DFT results

| Compound | Space group | System | Functional | Surface energy per unit area [J m⁻²] |
|---|---|---|---|---|
| B2 Fe1(110) | Pnma, orthorhombic | no spin | r²SCAN | 2.97 |
| Au1 Ca1 In1(210) | Pnma, orthorhombic | - | r²SCAN | 0.74 |